Computed values

Q: What does r²SCAN on HSE06 geometries give for a substitutional antimony impurity at the nitrogen site (Sb_{N}) in AlN (aluminium nitride) (charge -1, spin 1/2, about Cs symmetry, nucleus: N with 4 Al at 1.86 to 1.92 Å, 1.92 Å from the atom with the most spin, mean of 2 alike) (remark: in a test radical the isotropic part was over 25% off the all-electron value)?
A: The isotropic ¹⁴N hyperfine coupling a is 38.1 MHz and the axial ¹⁴N hyperfine coupling b (A∥ = a + 2b) is 2.20 MHz.

Task: estimate the rev-vdW-DF2//r²SCAN+rVV10 result for SiMe3(NMe2) adsorbed on hydroxylated monoclinic ZrO2(001), with 7.5 bridging OH per nm² (molecular adsorbate, areal density 0.93 nm⁻²) (remark: not checked against measurements).
Answer: adsorption energy (negative if bound) -0.84 eV